First-principles data

*RuCl2(CO)3 → *RuCl(CO)3 + *Cl on Ru(0001) predosed with chlorine to 3.9 atoms nm⁻², simulation cell of 1.02 nm² in the surface plane | optB88-vdW//rev-vdW-DF2 (remark: the same calculation in rev-vdW-DF2 missed its lab check on clean surfaces' barriers; any barrier to entering the layer is left out) | apparent activation energy relative to the gas-phase reactant: -3.82 eV
reaction IrCp(CO)2* → IrCp(CO)* + CO* on Ir(111) precovered with 1.2 (Cp) per nm², simulation cell of 1.61 nm² in the surface plane | RPBE//rev-vdW-DF2 | apparent activation energy relative to the gas-phase reactant: -0.64 eV
loss of one Br atom from adsorbed MoBr4 to the Mo(110) surface, leaving MoBr3* and Br*, at an aluminum precoverage of 14.3 atoms per nm², simulation cell of 1.12 nm² in the surface plane | r2SCAN+rVV10//rev-vdW-DF2 (remark: the same calculation in rev-vdW-DF2 missed its lab check on clean surfaces' barriers) | apparent activation energy relative to the gas-phase reactant: -3.64 eV